- (100) InScLa surface (P4/nmm, #129), 9.4 Å thick layer: DFT-r2SCAN (remark: doubtful: the cells may differ in a second way, such as a distortion that only some of them made, so their differences needn't come from the stated change) density of states within about 0.2 eV of the Fermi energy 1.356 states/eV per atom
- (100) Zn4ZrHf surface (Immm, #71), 8.5 Å thick layer: OFR2 density of states within about 0.2 eV of the Fermi energy 1.065 states/eV per atom
- AlIn2Sc4N7 (Imm2, #44), neutral N monovacancy (VN) (site 1 of 7), 28 atoms/cell: r2SCAN+D3(BJ) theoretical width of the largest electronic gap close to E_F 1.161 eV, theoretical energy gap between occupied and unoccupied states 0.000 eV
- TaLi3O4 (Pmn21, #31): SevenNet-l3i5 (machine-learned potential) heat of formation -2.49 eV atom⁻¹
- VCoSrBaO6 (F-43m, #216): RPA@r2SCAN (remark: doubtful: it includes the strain energy of another functional's geometry) heat of formation -2.44 eV atom⁻¹
- Cs2LiBiCl6 (Fm-3m), As substituting for Bi, 1 in 4: LMBJ theoretical width of the largest electronic gap close to E_F 4.148 eV, theoretical energy gap between occupied and unoccupied states 4.148 eV
- (100) RbFr4Br5 surface (Immm, #71), 5.1 Å thick layer: DFT-HSE06 electron affinity 1.38 eV
- NiCo2B (C2, #5), Fe substitutional on Ni (FeNi), 1 in every 8 substituted: DFT-r2SCAN density of states within about 0.4 eV of the Fermi energy 0.678 states/eV per atom, electron spin polarization in an energy window around E_F -49.32 %, total magnetic moment per cell 29.14 μ_B, maximum site-projected spin moment 2.782 μ_B